Relaxed structures from a DFT study of Cr on Si's site at the 90° Shockley partial in Si (Fd-3m)

They can include metastable forms and reference structures, such as a clean host or a free molecule. Learned potentials proposed many of the starting structures, and made any amorphous part.

The defect in the dipole's cell (CrSi575, net moment 2 μB), relaxed in r2SCAN:
576
Lattice="18.8433 -18.9121 -0.0004 21.0148 18.9121 -0.0003 0 0 15.3992" pbc="T T T"
Si 16.456 -12.985 0.044
Si 23.083 -12.988 0.045
Si 18.671 -12.199 0.039
Si 25.256 -12.152 0.04
Si 11.933 -9.84 0.03
Si 18.641 -9.838 -0.001
Si 9.704 -5.785 0.046
Si 30.738 3.402 0.048
Si 30.729 5.811 0.037
Si 32.955 6.676 0.042
Si 26.257 9.052 0.003
Si 28.494 9.859 0.031
Si 15.164 12.168 0.027
Si 21.752 12.209 0.035
Si 17.338 12.996 0.033
Si 23.967 12.997 0.046
Si 21.005 -16.15 0.097
Si 16.553 -15.346 0.082
Si 7.474 -6.654 0.05
Si 9.694 -3.369 0.067
Si 31.796 -2.894 0.051
Si 5.064 -2.747 0.105
Si 35.354 2.763 0.09
Si 8.645 2.898 0.128
Si 4.338 3.571 0.1
Si 17.242 15.349 0.075
Si 23.868 15.358 0.087
Si 19.416 16.161 0.089
Si 31.409 -0.594 0.197
Si 37.937 -0.394 0.176
Si 2.474 0.404 0.185
Si 35.675 0.405 0.214
Si 4.733 -0.392 0.256
Si 9.087 0.62 0.532
Si 11.359 0.629 1.424
Si 15.748 -0.394 1.693
Si 24.687 0.39 1.704
Si 13.15 -3.471 1.824
Si 19.903 -3.541 1.832
Si 26.496 -3.538 1.844
Si 15.451 -2.739 1.821
Si 22.139 -2.736 1.826
Si 22.419 -0.387 1.758
Si 18.012 0.395 1.758
Si 18.288 2.744 1.818
Si 24.983 2.737 1.832
Si 11.775 2.911 1.784
Si 20.526 3.548 1.833
Si 27.287 3.469 1.84
Si 13.99 3.597 1.804
Si 14.051 5.936 1.844
Si 15.292 -9.838 1.927
Si 21.953 -9.836 1.921
Si 28.517 -9.797 1.869
Si 17.524 -9.055 1.918
Si 24.15 -9.022 1.913
Si 30.723 -6.784 1.861
Si 17.559 -6.691 1.877
Si 24.182 -6.673 1.878
Si 32.899 -5.974 1.948
Si 13.085 -5.851 1.879
Si 19.792 -5.9 1.871
Si 26.39 -5.887 1.864
Si 28.673 -2.692 1.867
Cr 29.621 -0.401 1.911
Si 20.632 5.907 1.87
Si 27.341 5.852 1.888
Si 16.258 6.702 1.866
Si 22.866 6.697 1.881
Si 9.684 6.799 1.862
Si 16.279 9.046 1.903
Si 22.898 9.061 1.918
Si 11.899 9.812 1.865
Si 25.13 9.845 1.931
Si 18.475 9.852 1.915
Si 17.691 -16.14 2.014
Si 19.89 -15.347 2.014
Si 13.083 -13.015 1.974
Si 19.787 -12.99 1.969
Si 15.313 -12.211 1.963
Si 21.985 -12.192 1.964
Si 10.813 -9.022 1.956
Si 10.827 -6.618 1.959
Si 6.317 -5.886 1.98
Si 32.837 -3.639 2.004
Si 6.243 -3.513 2.018
Si 34.974 -2.776 2.005
Si 8.464 -2.647 2.028
Si 31.935 2.677 2.009
Si 5.436 2.769 2.035
Si 34.172 3.522 2.005
Si 7.565 3.661 2.041
Si 7.506 5.993 1.97
Si 29.595 6.63 1.953
Si 29.609 9.035 1.956
Si 18.438 12.207 1.954
Si 25.106 12.216 1.965
Si 20.636 13.001 1.964
Si 20.53 15.357 2.006
Si 22.727 16.151 2.018
Si 1.402 -0.401 2.102
Si 34.54 -0.444 2.116
Si 39.007 0.411 2.092
Si 5.801 0.422 2.206
Si 32.22 0.315 2.259
Si 8.083 -0.31 2.392
Si 12.376 -0.303 3.419
Si 27.859 0.291 3.474
Si 14.671 0.406 3.593
Si 29.627 -3.761 3.735
Si 25.401 -2.752 3.743
Si 12.026 -2.644 3.741
Si 19.088 -0.4 3.69
Si 25.631 -0.404 3.667
Si 21.345 0.406 3.695
Si 14.998 2.75 3.721
Si 17.222 3.538 3.746
Si 10.773 3.759 3.736
Si 18.634 -9.845 3.847
Si 25.223 -9.825 3.841
Si 20.849 -9.052 3.84
Si 27.419 -9.053 3.798
Si 14.166 -9.048 3.848
Si 14.197 -6.666 3.808
Si 20.879 -6.695 3.801
Si 27.42 -6.734 3.784
Si 29.637 -6.063 3.784
Si 16.452 -5.901 3.797
Si 23.091 -5.892 3.795
Si 16.553 -3.538 3.753
Si 23.187 -3.54 3.76
Si 18.816 -2.751 3.754
Si 28.357 2.628 3.777
Si 21.612 2.758 3.755
Si 23.875 3.543 3.759
Si 17.324 5.895 3.786
Si 23.973 5.906 3.802
Si 10.778 6.064 3.775
Si 12.997 6.742 3.773
Si 19.539 6.697 3.798
Si 26.227 6.673 3.816
Si 12.997 9.063 3.792
Si 19.57 9.056 3.835
Si 15.194 9.839 3.829
Si 21.785 9.849 3.847
Si 21.003 -16.152 3.946
Si 16.545 -15.353 3.93
Si 16.449 -12.992 3.893
Si 23.08 -12.992 3.894
Si 18.666 -12.205 3.887
Si 25.253 -12.159 3.888
Si 11.926 -9.849 3.88
Si 7.474 -6.655 3.9
Si 9.705 -5.785 3.896
Si 9.695 -3.369 3.917
Si 35.343 2.756 3.937
Si 30.692 3.374 3.908
Si 4.336 3.568 3.949
Si 30.705 5.794 3.89
Si 32.939 6.661 3.895
Si 26.255 9.054 3.852
Si 28.493 9.858 3.881
Si 15.158 12.175 3.869
Si 21.752 12.209 3.884
Si 17.334 13.001 3.881
Si 23.967 12.996 3.895
Si 17.232 15.355 3.931
Si 23.868 15.357 3.935
Si 19.41 16.161 3.933
Si 31.756 -2.905 3.954
Si 5.064 -2.748 3.955
Si 37.898 -0.398 3.997
Si 2.473 0.402 4.033
Si 35.612 0.391 4.037
Si 8.647 2.898 3.978
Si 4.733 -0.393 4.106
Si 31.216 -0.64 4.275
Si 9.091 0.62 4.382
Si 28.953 -0.623 5.286
Si 11.362 0.629 5.274
Si 15.748 -0.394 5.545
Si 28.635 -2.915 5.645
Si 22.379 -0.386 5.64
Si 18.012 0.394 5.611
Si 24.62 0.414 5.611
Si 11.776 2.911 5.635
Si 28.518 -9.798 5.72
Si 30.733 -6.79 5.717
Si 17.557 -6.692 5.728
Si 24.158 -6.698 5.724
Si 13.085 -5.852 5.729
Si 19.79 -5.902 5.722
Si 26.362 -5.931 5.704
Si 26.419 -3.595 5.669
Si 13.15 -3.471 5.675
Si 19.896 -3.542 5.687
Si 15.451 -2.74 5.672
Si 22.13 -2.738 5.683
Si 18.288 2.743 5.669
Si 24.96 2.755 5.692
Si 20.525 3.548 5.684
Si 27.259 3.492 5.703
Si 13.992 3.596 5.654
Si 14.052 5.935 5.694
Si 20.632 5.907 5.72
Si 27.332 5.869 5.744
Si 16.259 6.703 5.714
Si 22.865 6.697 5.731
Si 9.685 6.798 5.713
Si 16.278 9.048 5.75
Si 11.902 9.807 5.719
Si 13.084 -13.017 5.823
Si 19.781 -12.995 5.818
Si 15.312 -12.21 5.812
Si 21.979 -12.201 5.813
Si 15.291 -9.839 5.777
Si 21.943 -9.847 5.77
Si 17.523 -9.055 5.767
Si 10.812 -9.023 5.806
Si 24.138 -9.041 5.762
Si 10.826 -6.618 5.809
Si 32.91 -5.982 5.803
Si 6.317 -5.886 5.829
Si 7.506 5.992 5.819
Si 29.591 6.631 5.808
Si 29.608 9.036 5.807
Si 22.898 9.061 5.768
Si 25.13 9.845 5.781
Si 18.476 9.852 5.763
Si 18.436 12.207 5.801
Si 25.106 12.217 5.815
Si 20.635 13.002 5.812
Si 17.685 -16.144 5.861
Si 19.885 -15.351 5.861
Si 32.852 -3.65 5.866
Si 6.244 -3.514 5.866
Si 34.978 -2.759 5.864
Si 8.465 -2.647 5.877
Si 1.387 -0.403 5.94
Si 38.981 0.405 5.923
Si 31.938 2.668 5.854
Si 5.437 2.769 5.884
Si 34.166 3.522 5.852
Si 7.566 3.661 5.89
Si 20.527 15.359 5.853
Si 22.726 16.15 5.865
Si 34.563 -0.418 5.996
Si 32.263 0.318 6.14
Si 5.804 0.422 6.052
Si 8.085 -0.31 6.239
Si 12.378 -0.302 7.271
Si 28.039 0.316 7.327
Si 14.675 0.407 7.448
Si 25.746 -0.4 7.476
Si 27.42 -9.051 7.647
Si 27.42 -6.731 7.632
Si 29.639 -6.053 7.63
Si 16.452 -5.901 7.648
Si 23.097 -5.888 7.645
Si 29.642 -3.748 7.596
Si 16.552 -3.538 7.605
Si 23.201 -3.532 7.609
Si 18.813 -2.751 7.609
Si 25.424 -2.744 7.591
Si 12.027 -2.644 7.592
Si 19.074 -0.399 7.553
Si 21.323 0.41 7.57
Si 28.392 2.659 7.611
Si 14.999 2.752 7.573
Si 21.606 2.761 7.612
Si 17.224 3.537 7.598
Si 23.866 3.552 7.622
Si 10.772 3.758 7.586
Si 17.325 5.894 7.635
Si 10.778 6.063 7.626
Si 12.997 6.739 7.625
Si 19.541 6.696 7.65
Si 13 9.059 7.646
Si 16.452 -12.988 7.741
Si 23.08 -12.992 7.743
Si 18.668 -12.202 7.737
Si 25.253 -12.159 7.738
Si 11.929 -9.846 7.729
Si 18.636 -9.841 7.697
Si 25.223 -9.826 7.691
Si 14.168 -9.046 7.698
Si 20.851 -9.049 7.69
Si 14.198 -6.665 7.659
Si 20.883 -6.69 7.652
Si 9.705 -5.785 7.746
Si 30.716 5.8 7.742
Si 23.968 5.914 7.658
Si 26.222 6.681 7.673
Si 32.946 6.667 7.745
Si 19.571 9.055 7.684
Si 26.253 9.06 7.706
Si 15.197 9.833 7.68
Si 21.787 9.847 7.697
Si 28.493 9.86 7.732
Si 15.166 12.167 7.721
Si 21.753 12.208 7.732
Si 17.339 13.001 7.731
Si 23.968 12.995 7.745
Si 21.003 -16.152 7.793
Si 16.548 -15.349 7.778
Si 7.474 -6.653 7.75
Si 9.695 -3.369 7.767
Si 31.771 -2.889 7.802
Si 5.065 -2.748 7.802
Si 35.349 2.76 7.786
Si 8.645 2.898 7.828
Si 30.721 3.384 7.758
Si 4.337 3.567 7.797
Si 17.24 15.355 7.779
Si 23.869 15.356 7.783
Si 19.415 16.161 7.785
Si 4.732 -0.393 7.947
Si 37.92 -0.395 7.857
Si 2.473 0.402 7.869
Si 35.652 0.4 7.899
Si 31.31 -0.611 8.17
Si 9.088 0.619 8.232
Si 11.358 0.629 9.124
Si 29.071 -0.621 9.169
Si 15.749 -0.394 9.402
Si 24.693 0.403 9.436
Si 26.435 -3.586 9.523
Si 13.15 -3.471 9.526
Si 19.905 -3.539 9.537
Si 28.65 -2.902 9.505
Si 15.452 -2.739 9.525
Si 22.142 -2.735 9.533
Si 22.427 -0.386 9.477
Si 18.014 0.395 9.476
Si 18.289 2.744 9.524
Si 24.977 2.75 9.537
Si 11.774 2.911 9.485
Si 20.526 3.548 9.543
Si 27.276 3.483 9.548
Si 13.989 3.599 9.506
Si 14.05 5.938 9.547
Si 15.295 -9.834 9.627
Si 21.947 -9.842 9.62
Si 28.518 -9.797 9.57
Si 17.527 -9.052 9.618
Si 24.143 -9.036 9.611
Si 30.734 -6.785 9.566
Si 17.561 -6.689 9.578
Si 24.165 -6.692 9.574
Si 13.086 -5.851 9.579
Si 19.794 -5.898 9.573
Si 26.371 -5.924 9.554
Si 20.632 5.907 9.574
Si 27.339 5.863 9.591
Si 16.259 6.7 9.564
Si 22.866 6.697 9.59
Si 9.684 6.799 9.562
Si 16.281 9.042 9.599
Si 22.898 9.061 9.622
Si 11.901 9.811 9.568
Si 25.13 9.843 9.638
Si 18.477 9.85 9.612
Si 18.442 12.205 9.649
Si 17.694 -16.139 9.708
Si 19.891 -15.347 9.71
Si 13.092 -13.011 9.673
Si 19.786 -12.991 9.667
Si 15.319 -12.205 9.661
Si 21.983 -12.197 9.662
Si 10.814 -9.021 9.656
Si 10.827 -6.617 9.659
Si 32.916 -5.985 9.65
Si 6.316 -5.885 9.68
Si 32.861 -3.654 9.709
Si 6.241 -3.512 9.716
Si 34.988 -2.76 9.712
Si 8.463 -2.647 9.727
Si 31.96 2.662 9.71
Si 5.434 2.769 9.734
Si 34.18 3.529 9.702
Si 7.564 3.661 9.74
Si 7.505 5.992 9.669
Si 29.596 6.634 9.657
Si 29.609 9.038 9.657
Si 25.105 12.216 9.668
Si 20.639 13 9.661
Si 20.536 15.356 9.701
Si 22.732 16.151 9.713
Si 1.411 -0.4 9.787
Si 39.021 0.413 9.766
Si 34.617 -0.412 9.861
Si 5.796 0.421 9.902
Si 32.336 0.318 10.022
Si 8.079 -0.31 10.089
Si 12.372 -0.303 11.12
Si 28.083 0.312 11.189
Si 25.786 -0.395 11.336
Si 14.665 0.407 11.296
Si 25.438 -2.737 11.444
Si 12.024 -2.645 11.441
Si 19.11 -0.399 11.404
Si 21.38 0.402 11.424
Si 14.997 2.75 11.422
Si 17.22 3.54 11.449
Si 10.771 3.76 11.436
Si 18.642 -9.836 11.547
Si 25.225 -9.822 11.541
Si 14.171 -9.042 11.548
Si 20.856 -9.044 11.54
Si 27.422 -9.046 11.497
Si 14.201 -6.662 11.509
Si 20.89 -6.685 11.502
Si 27.426 -6.725 11.484
Si 29.644 -6.046 11.483
Si 16.457 -5.898 11.499
Si 23.104 -5.882 11.496
Si 29.655 -3.742 11.456
Si 16.559 -3.535 11.456
Si 23.214 -3.525 11.461
Si 18.824 -2.749 11.46
Si 28.408 2.656 11.462
Si 21.622 2.756 11.464
Si 23.887 3.535 11.478
Si 17.323 5.896 11.487
Si 23.978 5.901 11.509
Si 10.777 6.066 11.477
Si 12.994 6.748 11.477
Si 19.538 6.698 11.5
Si 26.234 6.661 11.53
Si 12.995 9.071 11.501
Si 19.57 9.057 11.535
Si 15.199 9.827 11.527
Si 21.785 9.85 11.549
Si 21.002 -16.151 11.645
Si 16.562 -15.34 11.628
Si 16.461 -12.981 11.591
Si 23.081 -12.99 11.594
Si 18.675 -12.196 11.586
Si 25.254 -12.156 11.588
Si 11.932 -9.842 11.579
Si 7.473 -6.654 11.6
Si 9.704 -5.785 11.595
Si 9.693 -3.369 11.616
Si 31.791 -2.894 11.645
Si 35.368 2.768 11.633
Si 30.734 3.392 11.601
Si 4.336 3.569 11.649
Si 30.722 5.805 11.59
Si 32.953 6.673 11.593
Si 26.258 9.047 11.559
Si 28.493 9.859 11.582
Si 15.172 12.157 11.565
Si 21.752 12.211 11.584
Si 17.344 12.995 11.579
Si 23.967 12.998 11.596
Si 17.252 15.347 11.621
Si 23.868 15.359 11.636
Si 19.426 16.159 11.631
Si 5.064 -2.747 11.654
Si 37.975 -0.392 11.697
Si 2.47 0.403 11.73
Si 35.738 0.415 11.727
Si 8.644 2.899 11.678
Si 4.73 -0.391 11.804
Si 31.347 -0.616 12.018
Si 9.085 0.62 12.082
Si 11.356 0.629 12.974
Si 29.121 -0.592 13.06
Si 15.746 -0.394 13.242
Si 22.483 -0.388 13.346
Si 18.011 0.395 13.309
Si 24.781 0.381 13.333
Si 11.773 2.911 13.334
Si 28.518 -9.79 13.422
Si 30.725 -6.759 13.433
Si 17.567 -6.684 13.428
Si 24.172 -6.686 13.425
Si 13.085 -5.851 13.428
Si 19.801 -5.894 13.424
Si 26.377 -5.912 13.405
Si 26.451 -3.572 13.379
Si 13.149 -3.471 13.374
Si 19.917 -3.535 13.388
Si 28.667 -2.876 13.362
Si 15.451 -2.739 13.371
Si 22.159 -2.732 13.388
Si 18.289 2.744 13.369
Si 25.001 2.734 13.398
Si 27.305 3.443 13.421
Si 20.527 3.548 13.386
Si 13.989 3.597 13.354
Si 14.051 5.936 13.394
Si 20.632 5.908 13.42
Si 16.257 6.703 13.416
Si 22.867 6.696 13.433
Si 9.684 6.804 13.414
Si 11.896 9.831 13.427
Si 13.103 -12.999 13.522
Si 19.786 -12.99 13.519
Si 15.327 -12.197 13.511
Si 21.984 -12.195 13.513
Si 15.3 -9.828 13.477
Si 21.95 -9.84 13.47
Si 10.814 -9.021 13.506
Si 17.532 -9.047 13.468
Si 24.146 -9.031 13.462
Si 10.827 -6.617 13.508
Si 32.923 -6 13.494
Si 6.316 -5.885 13.53
Si 32.878 -3.678 13.541
Si 35 -2.769 13.55
Si 34.196 3.545 13.548
Si 27.352 5.836 13.453
Si 7.506 5.996 13.52
Si 29.599 6.633 13.506
Si 16.279 9.047 13.453
Si 29.61 9.037 13.506
Si 22.899 9.06 13.468
Si 25.13 9.844 13.483
Si 18.476 9.851 13.464
Si 18.44 12.205 13.502
Si 25.105 12.217 13.516
Si 20.637 13.002 13.514
Si 17.692 -16.14 13.563
Si 19.89 -15.347 13.563
Si 6.242 -3.513 13.567
Si 8.463 -2.647 13.578
Si 39.008 0.411 13.64
Si 31.981 2.691 13.55
Si 5.435 2.771 13.585
Si 7.565 3.663 13.591
Si 20.532 15.359 13.555
Si 22.729 16.153 13.568
Si 1.403 -0.399 13.652
Si 34.711 -0.411 13.662
Si 5.798 0.423 13.754
Si 32.485 0.369 13.769
Si 8.08 -0.31 13.94
Si 12.375 -0.303 14.968
Si 14.67 0.407 15.142
Si 19.088 -0.399 15.237
Si 25.928 -0.413 15.237
Si 21.346 0.406 15.243
Si 27.424 -9.034 15.349
Si 27.427 -6.71 15.338
Si 29.631 -5.99 15.348
Si 16.455 -5.898 15.346
Si 23.11 -5.88 15.348
Si 16.555 -3.536 15.302
Si 23.229 -3.525 15.315
Si 18.817 -2.749 15.303
Si 25.458 -2.732 15.311
Si 12.025 -2.644 15.29
Si 28.352 0.192 15.258
Si 28.451 2.602 15.344
Si 14.998 2.751 15.27
Si 21.617 2.757 15.306
Si 17.221 3.539 15.296
Si 23.881 3.541 15.315
Si 10.771 3.759 15.285
Si 17.324 5.895 15.336
Si 10.777 6.064 15.325
Si 12.996 6.742 15.323
Si 19.539 6.698 15.348
Si 12.997 9.063 15.343
Si 25.228 -9.816 15.392
Si 14.172 -9.042 15.397
Si 20.857 -9.044 15.39
Si 14.2 -6.662 15.358
Si 20.893 -6.685 15.353
Si 29.624 -3.665 15.359
Si 23.975 5.905 15.353
Si 26.23 6.669 15.368
Si 19.57 9.056 15.385
Si 15.195 9.834 15.383
Si 21.786 9.849 15.397
